First-principles data

We ran r2SCAN+rVV10 on Au2 Cu1 Ge4 [R-3m] and found that its N(E) within ~0.2 eV of EF is 0.377 states/eV per atom.
We ran r2SCAN+D3(BJ) on PtNb2Se6 [C2/m] (at 2 GPa) and found that its N(E) within ~0.2 eV of EF is 0.175 states/eV per atom.
When CrB-type VB (-0.75% uniaxial deformation along [100]) is calculated with SCAN+rVV10, the N(E) within ~0.2 eV of EF is 0.283 states/eV per atom, the mean Fermi speed is 4.224 10⁵ m/s, the E_strained − E_unstrained is 0.746 meV per atom and the σ (uniaxial, tension positive) is -3.824 GPa.
We ran MACE-MPA-0 (machine-learned potential) on As1 C2 Cr4 Ge1 [P-6m2] and found that its K0 is 154 GPa.